Calculated properties

Formula; System; Functional; Remark; Result
α-cristobalite SiO₂(101) slab with 4.9 single Si–OH groups per square nanometer of surface; reaction O-H* + WCl6 → O-WCl5* + HCl (first ligand exchange), in-plane supercell area of 1.63 nm²; rev-vdW-DF2//r2SCAN+rVV10; "r2SCAN+rVV10 missed its lab check on barriers; a lower path may exist"; "ΔE‡ relative to the adsorbed reactants 0.84 eV; relative energy of the TS (separated reactants = 0) 0.37 eV; reverse barrier from the adsorbed products 1.09 eV; overall barrier height including desorption, max(Ej − Ei) over all states i and later states j 0.84 eV"
Ge(100)-(2×1) with each dimer carrying OH on one atom and H on the other, OH always on the same side of the row; "reaction O-H* + Si2Cl6 → O-Si(SiCl3)Cl2* + HCl (first ligand exchange; SiCl3 = trichlorosilyl), A = 1.28 nm² per surface cell"; ωB97M-V//r2SCAN+rVV10; "r2SCAN+rVV10 missed its lab check on barriers; a barrierless path may exist; a lower path may exist"; "activation energy with respect to the adsorbed reactant 0.34 eV; saddle-point energy relative to the separated reactants -0.55 eV; reverse barrier from the adsorbed products 0.52 eV; energetic span δE, max(Ej − Ei) with state j after state i, desorption included 0.34 eV"
(0001)-oriented beta-Si₃N₄ with surface concentrations of 6.0 NH₂/nm2 and 6.0 NH/nm2; reaction N-H* + Ge(OEt)4 → N-Ge(OEt)3* + EtOH (first ligand exchange), in-plane supercell area of 1.50 nm²; HSE06-D3(BJ)//r2SCAN+rVV10; r2SCAN+rVV10 missed its lab check on barriers; "ΔE‡ relative to the adsorbed reactants 0.58 eV; relative energy of the TS (separated reactants = 0) -0.31 eV; reverse barrier from the adsorbed products 0.60 eV; overall barrier height including desorption, max(Ej − Ei) over all states i and later states j 0.58 eV"
otherwise clean GaAs(111)A-2x2; "reaction AsH3(g) + Cl* → AsH2* + HCl(g) (exchange with a surface group; the molecule's H atom bonds to the surface group's Cl atom, and the rest of the molecule stays on the surface) at a surface Ga atom, neighbouring As atom carrying H, lateral cell area 1.66 nm²"; ωB97M-V//r2SCAN+rVV10; not checked against measurements; "activation energy with respect to the adsorbed reactant 1.50 eV; saddle-point energy relative to the separated reactants 0.95 eV; reverse barrier from the adsorbed products 0.36 eV; energetic span δE, max(Ej − Ei) with state j after state i, desorption included 1.59 eV"
Si(110), with one F on each top Si atom; etch step (*Si)(*SiF)2SiF + F2(g) → (*Si)(*SiF)SiF2 + *SiF2 (F2 breaking the Si-Si chain bond), 1.25 nm² cell; HSE06-D3(BJ)//r2SCAN+rVV10; "r2SCAN+rVV10 missed its lab check on barriers; a lower path may exist; for an etchant aimed at that atom, though a free one may go elsewhere"; "reaction barrier measured from the adsorbed initial state 0.34 eV; relative TS energy (separated reactants = 0) 0.30 eV; overall activation energy (maximum energy increase from any state to any subsequent state) 0.34 eV"
bare GaN(101̄0) slab with one Si replacing the nearest like top-layer atom that is not bonded to the active site; "reaction NH3(g) → NH2* + H* (dissociative adsorption; NH2 goes to the Ga atom and H to the N atom) at two bonded surface atoms (bare Ga and bare N), A = 1.32 nm² per surface cell"; r2SCAN+rVV10; "this method missed its lab check on barriers; the adsorbed state is at another site"; activation energy with respect to the adsorbed reactant 1.10 eV
otherwise clean silicon (001)-(2×1) surface; reaction I* + H* → HI(g) (recombinative desorption) at facing atoms of two dimer rows (Si-I and Ge-H), A = 2.36 nm² per surface cell; rev-vdW-DF2//r2SCAN+rVV10; "r2SCAN+rVV10 missed its lab check on barriers; a state with two lone dangling bonds may have a lower, spin-polarized form; no saddle was found"; energy barrier 1.88 eV